Computed values

| formula | system | functional | remark | result |
|---|---|---|---|---|
| near-interface N DB (backed by 2 Si) in the SiO2/Si3N4 stack | 6.0 Å into the amorphous Si3N4 from interface 2, Fermi level at the VBM of amorphous Si3N4, against H2 molecules | DFT-HSE06 | one site in one model; not checked against measurements | defect formation energy from the H-passivated site, charge state +1 2.50 eV; defect formation energy from the H-passivated site, charge state 0 2.67 eV; defect formation energy from the H-passivated site, charge state -1 4.03 eV |
| C dangling bond (backed by three Si, a C adatom on the hollow site) near the interface of SiO2 on the polar faces of 4H-SiC (model 4) | 0.4 Å into the amorphous SiO2 from interface 1, the Si face, (0001), of 4H-SiC against SiO2, Fermi level at the VBM of 4H-SiC, against H2 molecules | DFT-r2SCAN | one site in one model; not checked against measurements | defect formation energy from the H-passivated site, charge state +1 2.44 eV; defect formation energy from the H-passivated site, charge state 0 2.26 eV; defect formation energy from the H-passivated site, charge state -1 3.95 eV |
| a Si dangling bond (backed by three Si) near the interface of HfO2 on Si(001) | 0.7 Å into the Si from interface 2, the lower (001) face of Si against HfO2, Fermi level at the VBM of Si, against H2 molecules | HISS | one site in one model; not checked against measurements | defect formation energy from the H-passivated site, charge state +1 1.21 eV; defect formation energy from the H-passivated site, charge state 0 1.24 eV; defect formation energy from the H-passivated site, charge state -1 1.55 eV |
| threefold-coordinated Si atom bonded to two Si and one O, close to the interface of Hf0.5Zr0.5O2/SiO2 on Si(001) | 0.5 Å into the Si from interface 4, the lower (001) face of Si against SiO2, Fermi level at the VBM of Si, against H2 molecules | DFT-r2SCAN | one site in one model; not checked against measurements | defect formation energy from the H-passivated site, charge state +1 1.34 eV; defect formation energy from the H-passivated site, charge state 0 1.32 eV; defect formation energy from the H-passivated site, charge state -1 2.16 eV |
| As dangling bond (back-bonded to two Ga) near the Al2O3/As-terminated GaAs(001) interface | 0.7 Å into the GaAs from interface 1, the upper As-terminated (001) face of GaAs against Al2O3, Fermi level at the VBM of GaAs, against H2 molecules | DFT-r2SCAN | one site in one model; not checked against measurements | defect formation energy from the H-passivated site, charge state +1 -0.19 eV; defect formation energy from the H-passivated site, charge state 0 0.54 eV; defect formation energy from the H-passivated site, charge state -1 1.00 eV |
| onefold-coordinated O atom bonded to a single Al near the interface of amorphous Al2O3 on monolayer MoS2 | 0.3 Å into the amorphous Al2O3 from interface 2, Fermi level at the VBM of monolayer MoS2, against H2 molecules | HISS | one site in one model; includes a wider rearrangement of the stack; not converged with the cell's size; not checked against measurements | defect formation energy from the H-passivated site, charge state +1 0.85 eV |
| Si dangling bond back-bonded to three O atoms near the SiO2/Si(001) interface | 3.1 Å into the amorphous SiO2 from interface 1, EF at the VBM of Si, vs. H2 molecules | DFT-r2SCAN | one site in one model; not checked against measurements | defect formation energy from the H-passivated site, charge state +1 2.10 eV; defect formation energy from the H-passivated site, charge state 0 1.96 eV; defect formation energy from the H-passivated site, charge state -1 3.26 eV |
| Si dangling bond (three Si back-bonds) near the interface of SiO2 on Si0.75Ge0.25(001) coherently strained to Si | 0.8 Å into the Si0.75Ge0.25 from interface 2, Fermi level at the VBM of Si0.75Ge0.25, against H2 molecules | HISS | one site in one model; not checked against measurements | defect formation energy from the H-passivated site, charge state +1 1.40 eV; defect formation energy from the H-passivated site, charge state 0 1.16 eV; defect formation energy from the H-passivated site, charge state -1 2.16 eV |
| onefold-coordinated O atom bonded to a single Si near the interface of amorphous SiO2 on monolayer MoS2 | 0.5 Å into the amorphous SiO2 from interface 1, Fermi level at the VBM of monolayer MoS2, against H2 molecules | HSE06+D3(BJ) | one site in one model; includes a wider rearrangement of the stack; not converged with the cell's size; not checked against measurements | defect formation energy from the H-passivated site, charge state +1 1.65 eV; defect formation energy from the H-passivated site, charge state 0 2.91 eV |
| threefold-coordinated Ga atom with one dangling bond and three As neighbours, near the interface between Al2O3 and In0.5Ga0.5As(110) | 0.8 Å into the In0.5Ga0.5As from interface 2, the lower (110) face of In0.5Ga0.5As against Al2O3, Fermi level at the VBM of In0.5Ga0.5As, against H2 molecules | DFT-HSE06 | one site in one model; not checked against measurements | defect formation energy from the H-passivated site, charge state +1 -0.46 eV; defect formation energy from the H-passivated site, charge state 0 0.77 eV; defect formation energy from the H-passivated site, charge state -1 2.01 eV |
| a Si dangling bond (backed by one Ge, one O and one Si) near the interface of HfO2/SiO2 on Si0.75Ge0.25(001) strained to Si | 0.6 Å into the Si0.75Ge0.25 from interface 1, the upper (001) face of Si0.75Ge0.25 against SiO2, Fermi level at the VBM of Si0.75Ge0.25, against H2 molecules | HISS | one site in one model; not checked against measurements | defect formation energy from the H-passivated site, charge state +1 0.99 eV; defect formation energy from the H-passivated site, charge state 0 1.33 eV; defect formation energy from the H-passivated site, charge state -1 2.78 eV |
| near-interface N dangling bond back-bonded to three Ga atoms in Al2SiO5/GaN(0001) | interface 2: N-face GaN(000-1)/Al2SiO5, depth into GaN: 1.2 Å, Fermi level: GaN VBM, reference: H2 molecule | HISS | one site in one model; not checked against measurements | defect formation energy from the H-passivated site, charge state +1 1.26 eV; defect formation energy from the H-passivated site, charge state 0 2.62 eV; defect formation energy from the H-passivated site, charge state -1 4.72 eV |
| an O dangling bond (backed by one Al) near the interface of amorphous Al2O3 on monolayer WSe2 | 1.0 Å into the amorphous Al2O3 from interface 2, Fermi level at the VBM of monolayer WSe2, against H2 molecules | r2SCAN+rVV10 | one site in one model; not checked against measurements | defect formation energy from the H-passivated site, charge state 0 2.84 eV |
| a Ga dangling bond (backed by three N) near the interface of SiO2 on the polar faces of Al0.25Ga0.75N | 0.6 Å into the Al0.25Ga0.75N from interface 1, the metal face, (0001), of Al0.25Ga0.75N against SiO2, Fermi level at the VBM of Al0.25Ga0.75N, against H2 molecules | DFT-HSE06 | one site in one model; not checked against measurements | defect formation energy from the H-passivated site, charge state +1 -2.01 eV; defect formation energy from the H-passivated site, charge state 0 1.07 eV; defect formation energy from the H-passivated site, charge state -1 4.80 eV |
| an O dangling bond (backed by three Hf) near the interface of amorphous HfO2 on monolayer MoS2 | 1.5 Å into the amorphous HfO2 from interface 2, Fermi level at the VBM of monolayer MoS2, against H2 molecules | HSE06+D3(BJ) | one site in one model; not checked against measurements | defect formation energy from the H-passivated site, charge state 0 2.73 eV; defect formation energy from the H-passivated site, charge state -1 3.10 eV |
| Si•(Si₂Ge) dangling bond near the HfO2/SiO2/Si0.5Ge0.5(001) interface with the Si0.5Ge0.5 held to the Si in-plane lattice | 0.6 Å into the Si0.5Ge0.5 from interface 1, the upper (001) face of Si0.5Ge0.5 against SiO2, Fermi level at the VBM of Si0.5Ge0.5, against H2 molecules | DFT-r2SCAN | one site in one model; not checked against measurements | defect formation energy from the H-passivated site, charge state +1 1.49 eV; defect formation energy from the H-passivated site, charge state 0 1.13 eV; defect formation energy from the H-passivated site, charge state -1 1.23 eV |